When La on Hf's site next to interstitial Li in monoclinic HfO2 (P21/c) is calculated with HSE06 hybrid DFT (remark: some electrons of La_Hf–Li_i(-2) may be the host's own; shallow levels aren't counted), the lowest stable net charge is -2 e.